r²SCAN run on CuGaRhTi in F-43m, at the lattice parameters of TiRhCuSn finished: lowest optical phonon at the zone centre (negative if imaginary) = 54.72 cm⁻¹
r²SCAN run on AlIn2N4Sc in Amm2, pressurized to 4 GPa finished: lowest optical phonon at the zone centre (negative if imaginary) = 85.52 cm⁻¹, mean lattice thermal conductivity at 300 K = 57.98 W/(m K), mean lattice thermal conductivity at 300 K with a single isotope of each element = 58.37 W/(m K)
PBEsol run on Au2Cu2SbSn in I4mm finished: lowest optical phonon at the zone centre (negative if imaginary) = 26.61 cm⁻¹
MACE-MPA-0 (machine-learned potential) run on NiTa3 in Pm-3n finished: lowest optical phonon at the zone centre (negative if imaginary) = 74.51 cm⁻¹